Computed values

formula	case	functional	remark	weakening of adsorption relative to the clean surface (positive if weaker) [eV]
adsorbed CH3CH(CH3)OH on Ru(0001) bearing 1.3 preadsorbed 1,5-cyclooctadiene (cod) molecules per nm²	1.59 nm² cell, cod: 1,5-cyclooctadiene	RPBE//rev-vdW-DF2	the same calculation in rev-vdW-DF2 missed its lab check on clean surfaces; the clean surface's cell may differ in width	0.21